When MgScPt₄Si₂ (#38) is calculated with r²SCAN+D3(BJ)-ATM, the electronic density of states near the Fermi level (within about 0.4 eV) is 0.282 states/eV per atom.
We ran MACE-MPA-0 (machine-learned potential) on a (110) slab of InNiBi (#216) (4.5 Å film) and found that its specific surface energy is 0.53 J/m^2.